First-principles data

Task: estimate the RPBE result for C at the Σ3(110) twist GB in bcc Mo (solute coverage 1.19 atoms/nm²) (remark: the same calculation in r2SCAN missed its lab check).
Answer: E_seg at the most stable site (reference: most stable site in bulk Mo, negative = bound) -1.17 eV